{"formula": "amorphous Al2O3 with 7.2 OH groups/nm²", "case": "surface Al atom (bonded to 5 O, and to Cl of the adsorbate; 2.0 Å below the adsorbate-free surface's top heavy atom) beside intact adsorbed ZrCl4, surface concentration Γ = 0.90 nm⁻²", "xc": "r2SCAN+rVV10", "remark": "one small patch, and a learned potential made the glass; the surface is metastable, as it has a lower form; a bond of the surface opens", "shortest Al–O bond length [angstrom]": 1.84, "distance from Al to its farthest bonded O neighbor [angstrom]": 2.09, "Al–Cl bond length to the adsorbate [angstrom]": 2.35}